First-principles data

formula  symmetry  system  method  result
Mg5S4Se  R3m  -  PBE  volume 23.8 Å³ per atom
orthorhombic Al<sub>3</sub>GaSb<sub>2</sub>As<sub>2</sub>  Fmm2, No. 42  -0.8% (001) biaxial strain  LAK  CBM effective mass 0.18 m_e